{"compound": "Si27C18O45H54 model of organosilicate glass (SiCOH) with a methyl-to-silicon ratio of 2:3", "system": "reaction Si-CH3 + HCl → Si-Cl + CH4 of one molecule with one Si-CH3 bond, at one 1.85 Å bond picked for a low product, with the attacked Si bonded to 3 O and 1 C, and the leaving C to 3 H and 1 Si at angles of 111°, 111° and 111° to the bond, in the product", "method": "r2SCAN+rVV10", "remark": "the glass is a bond-switching model", "Bader charge on Si at the site of attack [e]": 3.20, "AIM charge on the chlorine atom from the reactant molecule [e]": -0.78}
{"compound": "amorphous hydrogenated silicon carbonitride (a-SiCN:H) containing 39 at.% hydrogen (Si36N22C28H54 model)", "system": "reaction Si-N + H2O → Si-OH + H-N of one molecule with one Si-N bond, at one 1.72 Å bond picked as typical, with the attacked Si bonded to 3 N and 1 C, and the leaving N to 1 H and 2 Si at angles of 118° and 128° to the bond, in the product", "method": "r2SCAN+rVV10", "remark": "the glass is a bond-switching model", "Bader charge on Si at the site of attack [e]": 3.09, "net Bader charge on the departing N [e]": -1.63, "AIM charge on the oxygen atom from the reactant molecule [e]": -1.53, "net Bader charge on the transferring H [e]": 0.48}
{"compound": "amorphous-phase SiO2", "system": "reaction Si-O + HF → Si-F + H-O of one molecule with one Si-O bond, at one 1.65 Å bond picked for a low product, with the attacked Si bonded to 4 O, and the leaving O to 2 Si at an angle of 157° to the bond, before the molecule comes", "method": "r2SCAN+rVV10", "remark": "a learned potential made the glass", "Bader charge on Si at the site of attack [e]": 3.27, "net Bader charge on the departing O [e]": -1.64}
{"compound": "amorphous-phase Si2N2O", "system": "reaction Si-N + NH3 → Si-NH2 + H-N of one molecule with one Si-N bond, at one 1.69 Å bond picked as typical, with the attacked Si bonded to 1 O and 3 N, and the leaving N to 3 Si at angles of 90° and 156° to the bond, with the molecule beside it, before it reacts", "method": "r2SCAN+rVV10", "remark": "a learned potential made the glass", "Bader charge on Si at the site of attack [e]": 3.14, "net Bader charge on the departing N [e]": -2.31, "AIM charge on the nitrogen atom from the reactant molecule [e]": -1.34, "net Bader charge on the transferring H [e]": 0.43}
{"compound": "a-SiBCN containing 8 at.% H (Si28B24N54C8H10 cell)", "system": "reaction Si-N + HF → Si-F + H-N of one molecule with one Si-N bond, at one 1.67 Å bond picked as typical, with the attacked Si bonded to 3 N and 1 C, and the leaving N to 3 Si at angles of 124° and 140° to the bond, before the molecule comes", "method": "r2SCAN+rVV10", "remark": "the glass is a bond-switching model", "Bader charge on Si at the site of attack [e]": 2.98, "net Bader charge on the departing N [e]": -2.33}
{"compound": "hydrogenated amorphous silicon carbide (SiC:H) with 42% H (modelled as Si40C44H60)", "system": "reaction Si-CH3 + H2 → Si-H + CH4 of one molecule with one Si-CH3 bond, at one 1.88 Å bond picked for a low transition state and for a low product, with the attacked Si bonded to 2 C and 2 Si, and the leaving C to 3 H and 1 Si at angles of 108°, 109° and 114° to the bond, at the transition state", "method": "r2SCAN+rVV10", "remark": "the glass is a bond-switching model; other bonds change too", "Bader charge on Si at the site of attack [e]": 1.44, "net Bader charge on the departing C [e]": -0.49, "q_Bader(attacking H of the molecule) [e]": -0.44, "net Bader charge on the transferring H [e]": 0.10}
{"compound": "fluorosilicate glass (SiOF) with 7% F (modelled as Si36F8O68)", "system": "reaction Si-F + NH3 → Si-NH2 + HF of one molecule with one Si-F bond, at one 1.58 Å bond picked as typical, with the attacked Si bonded to F at 1.58, O at 1.60, O at 1.62 and O at 1.62 Å, and the leaving F to 1 Si, before the molecule comes", "method": "r2SCAN+rVV10", "remark": "the glass is a bond-switching model", "Bader charge on Si at the site of attack [e]": 3.28, "net Bader charge on the departing F [e]": -0.84}
{"compound": "a-SiOCN containing 11 at.% H (Si40O40N18C10H14 cell)", "system": "reaction Si-O + NH3 → Si-NH2 + H-O of one molecule with one Si-O bond, at one 1.63 Å bond picked as typical, with the attacked Si bonded to 1 O, 2 N and 1 C, and the leaving O to 2 Si at an angle of 114° to the bond, with the molecule beside it, before it reacts", "method": "r2SCAN+rVV10", "remark": "the glass is a bond-switching model", "Bader charge on Si at the site of attack [e]": 3.05, "net Bader charge on the departing O [e]": -1.63, "AIM charge on the nitrogen atom from the reactant molecule [e]": -1.23, "net Bader charge on the transferring H [e]": 0.42}
{"compound": "methyl-terminated OSG (SiCOH) with Me/Si ≈ 0.33 (Si30C10O55H30 cell)", "system": "reaction Si-O + H2O → Si-OH + H-O of one molecule with one Si-O bond, at one 1.63 Å bond picked for a low product, with the attacked Si bonded to 3 O and 1 C, and the leaving O to 2 Si at an angle of 151° to the bond, in the product", "method": "r2SCAN+rVV10", "remark": "the glass is a bond-switching model", "Bader charge on Si at the site of attack [e]": 3.14, "net Bader charge on the departing O [e]": -1.49, "AIM charge on the oxygen atom from the reactant molecule [e]": -1.47, "net Bader charge on the transferring H [e]": 0.67}
{"compound": "organosilicate glass (SiCOH) with one methyl group to each Si (modelled as Si22C22O33H66)", "system": "reaction Si-CH3 + HCl → Si-Cl + CH4 of one molecule with one Si-CH3 bond, at one 1.84 Å bond picked as typical, with the attacked Si bonded to 3 O and 1 C, and the leaving C to 3 H and 1 Si at angles of 110°, 111° and 112° to the bond, at the transition state", "method": "r2SCAN+rVV10", "remark": "the glass is a bond-switching model", "Bader charge on Si at the site of attack [e]": 3.18, "net Bader charge on the departing C [e]": -0.37, "AIM charge on the chlorine atom from the reactant molecule [e]": -0.73, "net Bader charge on the transferring H [e]": 0.03}
{"compound": "phosphosilicate glass with one P to eight Si (modelled as Si32P4O74)", "system": "reaction Si-O + HF → Si-F + H-O of one molecule with one Si-O bond, at one 1.62 Å bond picked for a low transition state, with the attacked Si bonded to 4 O, and the leaving O to 2 Si at an angle of 132° to the bond, at the transition state", "method": "r2SCAN+rVV10", "remark": "the glass is a bond-switching model", "Bader charge on Si at the site of attack [e]": 3.27, "net Bader charge on the departing O [e]": -1.56, "AIM charge on the fluorine atom from the reactant molecule [e]": -0.79, "net Bader charge on the transferring H [e]": 0.70}
{"compound": "amorphous hydrogenated silicon carbonitride (a-SiCN:H) containing 21 at.% hydrogen (Si46N32C26H28 model)", "system": "reaction Si-C + HF → Si-F + H-C of one molecule with one Si-C bond, at one 1.96 Å bond picked for a low transition state, with the attacked Si bonded to 1 N and 3 C, and the leaving C to 4 Si at angles of 85°, 110° and 132° to the bond, at the transition state", "method": "r2SCAN+rVV10", "remark": "the glass is a bond-switching model", "Bader charge on Si at the site of attack [e]": 2.77, "net Bader charge on the departing C [e]": -2.40, "AIM charge on the fluorine atom from the reactant molecule [e]": -0.80, "net Bader charge on the transferring H [e]": 0.34}
{"compound": "amorphous organosilicate dielectric (SiCOH) with a CH2 bridge fraction of 0.25 (model composition Si32C16O48H32)", "system": "reaction Si-C + H2O → Si-OH + H-C of one molecule with one Si-C bond, transition state of attack on Si (linked to 2 O, 2 C) with C leaving (linked to 2 H, 2 Si, at 108°/108°/120° to the bond), for one representative linkage of 1.87 Å", "method": "r2SCAN+rVV10", "remark": "the glass is a bond-switching model", "Bader charge on Si at the site of attack [e]": 3.05, "net Bader charge on the departing C [e]": -1.30, "AIM charge on the oxygen atom from the reactant molecule [e]": -1.33, "net Bader charge on the transferring H [e]": 0.43}
{"compound": "a-SiN:H ([H] = 20 at.%, cell composition Si44N62H26)", "system": "reaction Si-N + H2 → Si-H + H-N of one molecule with one Si-N bond, prior to adsorption, one representative bond of length 1.71 Å between the Si to be attacked (bound to 4 N) and the leaving N (bound to 3 Si, at 117° and 126° to the bond)", "method": "r2SCAN+rVV10", "remark": "the glass is a bond-switching model", "Bader charge on Si at the site of attack [e]": 3.10, "net Bader charge on the departing N [e]": -2.33}
{"compound": "amorphous-phase Si4O5N2", "system": "reaction Si-O + H2O → Si-OH + H-O of one molecule with one Si-O bond, at the saddle point for breaking a typical 1.62 Å bond between the Si under attack (4 O neighbors) and the leaving O (2 Si neighbors, bond angle 128°)", "method": "r2SCAN+rVV10", "remark": "a learned potential made the glass; the highest of 2 saddles", "Bader charge on Si at the site of attack [e]": 3.26, "net Bader charge on the departing O [e]": -1.53, "AIM charge on the oxygen atom from the reactant molecule [e]": -1.40, "net Bader charge on the transferring H [e]": 0.65}
{"compound": "amorphous Al2SiO5", "system": "reaction Si-O + HF → Si-F + H-O of one molecule with one Si-O bond, at one 1.61 Å bond picked for a low product, with the attacked Si bonded to 4 O, and the leaving O to 1 Si and 1 Al at an angle of 155° to the bond, in the product", "method": "r2SCAN+rVV10", "remark": "a learned potential made the glass; other bonds change too; the molecule splits at another bond first", "Bader charge on Si at the site of attack [e]": 3.25, "net Bader charge on the departing O [e]": -1.47, "AIM charge on the fluorine atom from the reactant molecule [e]": -0.90, "net Bader charge on the transferring H [e]": 0.64}